Simulation summary

With SCAN+rVV10, we obtain for ScZn2SbS3O3 [P1] (remark: doubtful: it includes the strain energy of another functional's geometry) an energy of mixing from ScZn2SbO6 and ScZn2SbS6 in the R3 structure of 69.53 meV/atom.